At the r2SCAN meta-GGA level, La3Mg2Rh3 (P63/mcm) shows an average net Bader charge per La atom of 1.09 e, an average net Bader charge per Mg atom of 1.45 e and an average net Bader charge per Rh atom of -2.04 e. At the r2SCAN+rVV10 level, Rb2CaNpTe4 (P2/m) shows an average net Bader charge per Rb atom of 0.78 e, an average net Bader charge per Ca atom of 1.47 e, an average net Bader charge per Np atom of 1.75 e and an average net Bader charge per Te atom of -1.19 e. According to r2SCAN meta-GGA, La11Au4Al9 (Cmmm) has an average net Bader charge per La atom of 1.21 e, an average net Bader charge per Au atom of -1.65 e and an average net Bader charge per Al atom of -0.75 e. According to r2SCAN meta-GGA, Zr5AlSb2 (I4/mcm) has an average net Bader charge per Zr atom of 0.95 e, an average net Bader charge per Al atom of -1.30 e and an average net Bader charge per Sb atom of -1.72 e. According to r2SCAN meta-GGA, Dy2ReC2 (Pnma) has an average net Bader charge per Dy atom of 1.62 e, an average net Bader charge per Re atom of 0.10 e and an average net Bader charge per C atom of -1.67 e. At the r2SCAN+U level, Sr2VF7 (P21/c) shows an average net Bader charge per Sr atom of 1.74 e, an average net Bader charge per V atom of 2.12 e and an average net Bader charge per F atom of -0.80 e. At the r2SCAN+U level, Rb2VO(P2O7) (Pnma) shows an average net Bader charge per Rb atom of 0.91 e, an average net Bader charge per V atom of 2.15 e, an average net Bader charge per P atom of 3.86 e and an average net Bader charge per O atom of -1.46 e. According to r2SCAN meta-GGA, MgPd9Ga2 (P4/mmm) has an average net Bader charge per Mg atom of 1.62 e, an average net Bader charge per Pd atom of -0.33 e and an average net Bader charge per Ga atom of 0.70 e. At the r2SCAN meta-GGA level, YRhSb (Pnma) shows an average net Bader charge per Y atom of 1.70 e, an average net Bader charge per Rh atom of -1.17 e and an average net Bader charge per Sb atom of -0.53 e. According to r2SCAN+rVV10, C28H30N4NiO8 (P-1) has an average net Bader charge per N atom of -1.33 e, an average net Bader charge per H atom of 0.20 e, an average net Bader charge per Ni atom of 1.33 e, an average net Bader charge per C atom of 0.29 e and an average net Bader charge per O atom of -1.26 e. According to r2SCAN meta-GGA, Ca2RuOsO6 (P21/m) has an average net Bader charge per Ca atom of 1.60 e, an average net Bader charge per Ru atom of 1.66 e, an average net Bader charge per Os atom of 2.16 e and an average net Bader charge per O atom of -1.17 e. According to r2SCAN meta-GGA, YFeGa3 (Pm-3m) has an average net Bader charge per Y atom of 1.55 e, an average net Bader charge per Fe atom of -0.17 e and an average net Bader charge per Ga atom of -0.46 e. At the r2SCAN meta-GGA level, PuB2 (P6/mmm) shows an average net Bader charge per Pu atom of 1.18 e and an average net Bader charge per B atom of -0.59 e. At the r2SCAN meta-GGA level, YScMgAg (F-43m) shows an average net Bader charge per Y atom of 1.37 e, an average net Bader charge per Sc atom of 1.27 e, an average net Bader charge per Mg atom of -0.24 e and an average net Bader charge per Ag atom of -2.40 e. At the r2SCAN+U level, Co2CrO5 (C2/c) shows an average net Bader charge per Co atom of 1.54 e, an average net Bader charge per Cr atom of 2.04 e and an average net Bader charge per O atom of -1.03 e. At the r2SCAN meta-GGA level, Ca2NiCoN2 (Pmmm) shows an average net Bader charge per Ca atom of 1.43 e, an average net Bader charge per Ni atom of 0.09 e, an average net Bader charge per Co atom of 0.18 e and an average net Bader charge per N atom of -1.57 e. At the r2SCAN+rVV10 level, C15H15FN4O4 (P-1) shows an average net Bader charge per C atom of 0.59 e, an average net Bader charge per H atom of 0.13 e, an average net Bader charge per O atom of -1.24 e, an average net Bader charge per N atom of -1.29 e and an average net Bader charge per F atom of -0.70 e. According to r2SCAN meta-GGA, Ti5Mn4Ir (P4/mmm) has an average net Bader charge per Ti atom of 1.21 e, an average net Bader charge per Mn atom of -1.10 e and an average net Bader charge per Ir atom of -1.66 e. According to r2SCAN meta-GGA, Ti2Fe3Ge (P63/mmc) has an average net Bader charge per Ti atom of 1.28 e, an average net Bader charge per Fe atom of -0.53 e and an average net Bader charge per Ge atom of -0.98 e. At the r2SCAN meta-GGA level, Ta2WMn (Fm-3m) shows an average net Bader charge per Ta atom of 0.71 e, an average net Bader charge per W atom of -1.05 e and an average net Bader charge per Mn atom of -0.36 e. According to r2SCAN meta-GGA, Pd4CuAu (P4/mmm) has an average net Bader charge per Pd atom of -0.05 e, an average net Bader charge per Cu atom of 0.27 e and an average net Bader charge per Au atom of -0.07 e. According to r2SCAN meta-GGA, Rb2Mg3ScF12 (R-3m) has an average net Bader charge per Rb atom of 0.94 e, an average net Bader charge per Mg atom of 1.79 e, an average net Bader charge per Sc atom of 2.25 e and an average net Bader charge per F atom of -0.79 e. At the r2SCAN meta-GGA level, BaCu5In2 (Immm) shows an average net Bader charge per Ba atom of 1.21 e, an average net Bader charge per Cu atom of -0.27 e and an average net Bader charge per In atom of 0.08 e. At the r2SCAN meta-GGA level, Rb2IrCl2F4 (C2/m) shows an average net Bader charge per Rb atom of 0.90 e, an average net Bader charge per Ir atom of 1.90 e, an average net Bader charge per Cl atom of -0.55 e and an average net Bader charge per F atom of -0.65 e. According to r2SCAN+rVV10, CsAlS3 (Cc) has an average net Bader charge per Cs atom of 0.84 e, an average net Bader charge per Al atom of 2.34 e and an average net Bader charge per S atom of -1.06 e. According to r2SCAN+rVV10, Ba2LaS3 (C2/m) has an average net Bader charge per Ba atom of 1.34 e, an average net Bader charge per La atom of 1.79 e and an average net Bader charge per S atom of -1.49 e. According to r2SCAN meta-GGA, ThV2Al20 (Fd-3m) has an average net Bader charge per Th atom of 1.18 e, an average net Bader charge per V atom of -0.33 e and an average net Bader charge per Al atom of -0.03 e. According to r2SCAN meta-GGA, Mg3Pd4Sn (I4/mmm) has an average net Bader charge per Mg atom of 1.60 e, an average net Bader charge per Pd atom of -1.29 e and an average net Bader charge per Sn atom of 0.37 e. According to r2SCAN meta-GGA, V4Mn5Zn (P4/mmm) has an average net Bader charge per V atom of 0.56 e, an average net Bader charge per Mn atom of -0.36 e and an average net Bader charge per Zn atom of -0.41 e. According to r2SCAN meta-GGA, SrCuGa3 (Cmcm) has an average net Bader charge per Sr atom of 1.36 e, an average net Bader charge per Cu atom of -0.55 e and an average net Bader charge per Ga atom of -0.27 e. At the r2SCAN meta-GGA level, Mg4IrZn (I4/mcm) shows an average net Bader charge per Mg atom of 1.34 e, an average net Bader charge per Ir atom of -3.93 e and an average net Bader charge per Zn atom of -1.43 e. At the r2SCAN meta-GGA level, ScZr2Ru4Ga (R-3m) shows an average net Bader charge per Sc atom of 1.51 e, an average net Bader charge per Zr atom of 1.54 e, an average net Bader charge per Ru atom of -1.20 e and an average net Bader charge per Ga atom of 0.21 e.